Simulation summary

* MnAgZn [P4/nmm, tetragonal], (110) facet, 5.9 Å thin film: r²SCAN work function φ 4.5 eV
* Ga8As3Sb5 [Amm2, orthorhombic]: HSE06 calculated maximum gap around the Fermi energy 0.652 eV, calculated gap between the highest occupied and lowest unoccupied levels 0.652 eV
* HfTa2Al2 [P4/mbm, tetragonal]: PBEsol volume 17 A^3/atom
* W3ReS4Se4 [Pmm2, orthorhombic], point defect V_S^{×} (next to 1 Re and 2 W), 24-atom supercell: rVV10 (remark: doubtful: the average over energy may be far from the value at the Fermi level itself, and can even change the other way) N(E) within ~0.4 eV of EF 0.215 states/eV per atom
* disodium acetylide (NaC) [Immm, orthorhombic], (010) facet, 13.5 Å thin film: HSE06 calculated minimum direct band gap 4.396 eV
* Ta2CrS6 [C2/m, monoclinic], 2D sheet, 1L nanosheet: PBEsol+SOC work function φ 5.3 eV
* In8Te3Se2S3 [Cm], neutral In-on-Te antisite (site 1 of 3), 48-atom cell, from the pure elements: r²SCAN formation energy E_f 0.4 eV
* LuSc5Ru4Al2 [I4/mmm]: r²SCAN volumetric mass density 6.682 g/cm³, average distance from each atom to its closest neighbor 2.785 Å, lattice parameter a 4.664 Å, c 19.61 Å, average distance from Sc to its 13 nearest neighbors 3.001 Å, average distance from Lu to its 13 nearest neighbors 3.011 Å
* chromium antimony triselenide (CrSbSe3) [Pnma, orthorhombic], point defect Hg_Sb, sublattice concentration 1/8: rMS-RPBEl total spin magnetic moment of the cell 23 μB, largest on-site spin moment 3.105 μB
* Y2PdAs2 [P6_3mc, hexagonal], point defect Pt_Pd, sublattice concentration 1/8: r²SCAN-L (remark: doubtful: it includes the strain energy of another functional's geometry) substitutional energy -0.2 eV
* ZrCrB [P4/nmm, tetragonal], (001) facet, 20.1 Å thin film: LDA (VWN) N(E) within ~0.2 eV of EF 0.613 states/eV per atom
* Ag3Te [P6_3/mmc, hexagonal], (10-10) facet, 10.7 Å thin film: PBEsol N(E) within ~0.2 eV of EF 0.143 states/eV per atom
* ScHf2Cu9 [C2/m, monoclinic], point defect Ag_Cu (site 3 of 3), sublattice concentration 1/27: PET-MAD-S 1.6 (machine-learned potential) substitutional energy 0.6 eV
* Si5C3 [P3m1, trigonal], point defect V_C^{×} (site 2 of 3), Si-rich limit, 32-atom supercell: r²SCAN+rVV10 (remark: doubtful: it includes the strain energy of another functional's geometry) formation energy E_f -0.9 eV
* WIr2Al [P4/mmm, tetragonal]: SCAN+rVV10 (remark: doubtful: it includes the strain energy of another functional's geometry) formation energy -0.8 eV per atom
* Cs3ReO4 [I-42m, tetragonal], (100) facet, 13.4 Å thin film: r²SCAN electron affinity 1.5 eV
* La4AgZn2Al [R-3m, rhombohedral]: HSE06 (remark: doubtful: it includes the strain energy of another functional's geometry) formation energy -0.3 eV per atom
* UNi2In [Fm-3m, cubic], point defect Zr_U, sublattice concentration 1/8: HSE06 (remark: doubtful: the cells may differ in a second way, such as a distortion that only some of them made, so their differences needn't come from the stated change) N(E) within ~0.4 eV of EF 0.667 states/eV per atom
* Ag12In6Sn [R-3, rhombohedral], point defect V_In^{×}, 38-atom supercell: SOGGA N(E) within ~0.4 eV of EF 0.348 states/eV per atom
* Nb2PtSi2 [P4/mbm, tetragonal]: optPBE-vdW N(E) within ~0.4 eV of EF 0.563 states/eV per atom
* Cs2LiMnH6 [P-3, trigonal], point defect H_i^{×}, 30-atom supercell, referenced to the pure elements: PET-OMat-S (machine-learned potential) formation energy E_f -0.1 eV
* BaPd3Ga4 [P4/mmm, tetragonal], point defect Au_Pd (8-fold site), Au doping level: 8.33%: r²SCAN lattice parameter a 4.404 Å, c 8.316 Å, mean dopant-site bond length (CN = 8) 2.655 Å, per-atom volume change ΔV/V0 0.839 %
* Co2PtNi9 [P4/mmm, tetragonal]: r²SCAN N(E) within ~0.4 eV of EF 1.114 states/eV per atom, spin polarization P close to the Fermi level -71.20 %, largest on-site spin moment 2.007 μB
* hafnium(IV) sulfide (HfS2) [R-3m, rhombohedral], 2D sheet, 4 layers thick: MGGAC VBM depth below vacuum 7.1 eV